DFT results

Q: What does r²SCAN give for Cu4In2TiZn [#123]?
A: The field gradient Vzz (Ti) is 0.04 ×10²¹ V/m², the field gradient's asymmetry (Ti) is 0.00, the quadrupole coupling size (Ti) is 0.254 MHz, the highest NQR line (Ti) is 0.054 MHz, the field gradient Vzz (Cu) is -1.02 ×10²¹ V/m² and the field gradient's asymmetry (Cu) is 0.01.

Task: estimate the r²SCAN result for Ca2Cu2Ga [#71].
Answer: field gradient Vzz (Ca) -1.25 ×10²¹ V/m², field gradient's asymmetry (Ca) 0.75, quadrupole coupling size (Ca) 1.23 MHz, highest NQR line (Ca) 0.248 MHz, field gradient Vzz (Cu) 6.54 ×10²¹ V/m² and field gradient's asymmetry (Cu) 0.21

Q: What does r2SCAN+rVV10 give for Rb2LiPaTe4 [P2/m]?
A: The field gradient Vzz (Li) is 0.012 ×10²¹ V/m², the field gradient's asymmetry (Li) is 0.25, the quadrupole coupling size (Li) is 0.012 MHz, the highest NQR line (Li) is 0.006 MHz, the field gradient Vzz (Pa) is -23.3 ×10²¹ V/m² and the field gradient's asymmetry (Pa) is 0.57.

Task: estimate the r²SCAN result for AlGe6Sm2 [#12].
Answer: field gradient Vzz (Al) -1.07 ×10²¹ V/m², field gradient's asymmetry (Al) 0.80, quadrupole coupling size (Al) 3.80 MHz and highest NQR line (Al) 1.04 MHz

Q: What does r²SCAN give for Au5InSi [P4/mmm]?
A: The field gradient Vzz (In) is -3.40 ×10²¹ V/m², the field gradient's asymmetry (In) is 0.00, the quadrupole coupling size (In) is 63.5 MHz, the highest NQR line (In) is 10.6 MHz, the field gradient Vzz (Si) is 2.38 ×10²¹ V/m² and the field gradient's asymmetry (Si) is 0.00.

Q: What does r²SCAN give for In3RuSi2Y3 [#189]?
A: The field gradient Vzz (Y) is 3.06 ×10²¹ V/m², the field gradient's asymmetry (Y) is 0.91, the field gradient Vzz (Ru) is 5.45 ×10²¹ V/m², the field gradient's asymmetry (Ru) is 0.00, the quadrupole coupling size (Ru) is 60.6 MHz and the highest NQR line (Ru) is 18.2 MHz.

Q: What does r²SCAN give for NaO4Rb [#2]?
A: The field gradient Vzz (Rb) is 3.75 ×10²¹ V/m², the field gradient's asymmetry (Rb) is 0.34, the quadrupole coupling size (Rb) is 12.1 MHz, the highest NQR line (Rb) is 6.17 MHz, the field gradient Vzz (Na) is 0.59 ×10²¹ V/m² and the field gradient's asymmetry (Na) is 0.82.

Task: estimate the r²SCAN result for Al3Sc5Ti [#193].
Answer: field gradient Vzz (Ti) -2.36 ×10²¹ V/m², field gradient's asymmetry (Ti) 0.05, quadrupole coupling size (Ti) 14.1 MHz, highest NQR line (Ti) 3.02 MHz, field gradient Vzz (Al) -0.90 ×10²¹ V/m² and field gradient's asymmetry (Al) 0.68

Task: estimate the r²SCAN result for Ca2GaLaO [#123].
Answer: field gradient Vzz (O) -1.01 ×10²¹ V/m², field gradient's asymmetry (O) 0.00, quadrupole coupling size (O) 0.624 MHz and highest NQR line (O) 0.187 MHz

Q: What does r2SCAN+rVV10 give for Ge2La6STe3 [#12]?
A: The field gradient Vzz (Ge) is 0.87 ×10²¹ V/m², the field gradient's asymmetry (Ge) is 0.89, the quadrupole coupling size (Ge) is 4.11 MHz, the highest NQR line (Ge) is 0.639 MHz, the field gradient Vzz (S) is -0.86 ×10²¹ V/m² and the field gradient's asymmetry (S) is 0.26.

Task: estimate the r²SCAN result for AsBa2Ge3Pt4 [#115].
Answer: field gradient Vzz (Ba) 1.44 ×10²¹ V/m², field gradient's asymmetry (Ba) 0.72, quadrupole coupling size (Ba) 8.22 MHz, highest NQR line (Ba) 4.45 MHz, field gradient Vzz (As) -10.3 ×10²¹ V/m² and field gradient's asymmetry (As) 0.00

Q: What does r2SCAN+rVV10 give for AuGaTe4 [#12]?
A: The field gradient Vzz (Ga) is 2.13 ×10²¹ V/m², the field gradient's asymmetry (Ga) is 0.04, the quadrupole coupling size (Ga) is 8.82 MHz and the highest NQR line (Ga) is 4.41 MHz.

Q: What does r2SCAN+U give for CaFeO12P4 [#15]?
A: The field gradient Vzz (Ca) is -1.84 ×10²¹ V/m², the field gradient's asymmetry (Ca) is 0.24, the quadrupole coupling size (Ca) is 1.82 MHz, the highest NQR line (Ca) is 0.388 MHz, the field gradient Vzz (Fe) is 17.0 ×10²¹ V/m² and the field gradient's asymmetry (Fe) is 0.05.

Q: What does r²SCAN give for AlCuS4Ti [#74]?
A: The field gradient Vzz (Cu) is -1.54 ×10²¹ V/m², the field gradient's asymmetry (Cu) is 0.74, the quadrupole coupling size (Cu) is 8.19 MHz, the highest NQR line (Cu) is 4.45 MHz, the field gradient Vzz (Al) is 1.30 ×10²¹ V/m² and the field gradient's asymmetry (Al) is 0.33.

Q: What does r²SCAN give for Ga2MgRhSc4 [#166]?
A: The field gradient Vzz (Mg) is -0.69 ×10²¹ V/m², the field gradient's asymmetry (Mg) is 0.00, the quadrupole coupling size (Mg) is 3.31 MHz, the highest NQR line (Mg) is 0.994 MHz, the field gradient Vzz (Rh) is 7.78 ×10²¹ V/m² and the field gradient's asymmetry (Rh) is 0.00.

Task: estimate the r²SCAN result for CaLaP2Pt2 [#164].
Answer: field gradient Vzz (Ca) -0.86 ×10²¹ V/m², field gradient's asymmetry (Ca) 0.00, quadrupole coupling size (Ca) 0.851 MHz, highest NQR line (Ca) 0.182 MHz, field gradient Vzz (La) -3.52 ×10²¹ V/m² and field gradient's asymmetry (La) 0.00